Calculated properties

Crystal; Space group; Functional; Result
CdSiN2; I-42d; HSE06; atomic volume 11.7 A^3/atom
Rb2ZnO2; I4/mmm; r²SCAN+rVV10; E_form -1.43 eV atom⁻¹
Sn3SF4; R3; r2SCAN; "mass density 4.82 g/cm^3; decomposition energy (negative if stable) 119 meV/atom; atomization energy per atom 3.84 eV atom⁻¹"
Lu2PtI2; R-3m; r²SCAN+rVV10; magnetic moment per atom 0.00 μ_B/atom
CaNbO3; Imma; r²SCAN, from the optical spectrum; Drude plasma frequency 4.22 eV
SrSn3; I4mm; r2SCAN; "mass density 5.98 g/cm^3; decomposition energy (negative if stable) 104 meV/atom; atomization energy per atom 3.24 eV atom⁻¹; density of states at the Fermi level 0.33 per eV per atom"
Th3O5Br2; C2/m; r2SCAN; "mass density 6.93 g/cm^3; atomization energy per atom 6.85 eV atom⁻¹"
NaTlO; R3m; r2SCAN; atomic volume 20.1 A^3/atom
Hf6Al7; R-3m; PBEsol, quasi-harmonic to first order; "direction-averaged linear CTE at 300 K from PBEsol 8.8 ×10⁻⁶ K⁻¹; average α_L (PBEsol, 300–1000 K) 9.4 ×10⁻⁶ K⁻¹; PBEsol Grüneisen parameter γ at 300 K 1.50; (∂P/∂T)_V at 300 K from PBEsol 3.19 MPa/K"
CuHgSCl; P2/m; r²SCAN+D4; E_form -0.50 eV atom⁻¹
Th2MoC2; C2/m; r2SCAN; "mass density 10.36 g/cm^3; decomposition energy (negative if stable) 73 meV/atom; atomization energy per atom 6.83 eV atom⁻¹; density of states at the Fermi level 0.49 per eV per atom"
Cu6SnWSe8; F-43m; r2SCAN; magnetic moment per atom 0.00 μ_B/atom